According to r2SCAN with independent particles and HSEsol's gap, PbMg8Hg8Cd15Se32 (space group P-4) (gap: own, wavelength: 589, thickness: 500) has a polarization anisotropy of the absorption onset of 0.01 eV, an α at λ = 589 nm of 5.23 per μm, a maximum theoretical power conversion efficiency (PCE) of a solar absorber layer 500 nm thick of 19.0 % and an ε_∞ (IPA) of 6.40.
According to r2SCAN+rVV10, harmonic, Sn2Te5 (space group C2/m) has a softest optical mode frequency at the Γ point (r2SCAN, negative for an unstable mode) of 24 cm-1, a r2SCAN frequency of the highest-lying Γ phonon before the LO-TO correction of 173 cm-1, a lowest wavenumber of the cell-doubling phonons calculated with r2SCAN (negative if imaginary) of 16 cm-1, a phonon ω_min (r2SCAN, negative if imaginary, else 0) of 0 cm-1, a maximum phonon frequency (r2SCAN) of 179 cm-1 and a first moment of the normalized r2SCAN phonon density of states of 89 cm-1.